Computed values

When cubic Ba2OsH6 [Fm-3m, No. 225] is calculated with HISS, the mean atomic volume is 14.3 Å3/atom.

When hexagonal Rb2Ga2SiGe [P-6m2, No. 187] ((0001)-plane biaxial strain: +2%) is calculated with SCAN, the mean atomic volume is 30.5 Å3/atom.